Computed values

| Formula | System | Theory | Remark | Highest overall barrier between any state and a later state, with the desorption step counted [eV] |
|---|---|---|---|---|
| W(110) with 0.9 Br per nm² on its terrace | etch step *W + *Br → WBr(g) (the W is an adatom, and takes Br from the terrace), 1.13 nm² cell | RPBE//r²SCAN+rVV10 | not checked against measurements; a higher saddle may lie on the way; the open-shell product is less sure | 6.17 |